Computed values

DFT-LDA predicts that TiO$_2$ in the anatase structure with Ti-site substitution of 1 C per 8 f.u. (stress-free, space group P1, the ideal anatase cell's axes a ≤ b) (remark: not checked against measurements; the cell is polar, so this may be a frozen ferroelectric's response; includes local shifts around the defects) has an ionic polarisation using formal charges of 32.6 μC cm⁻².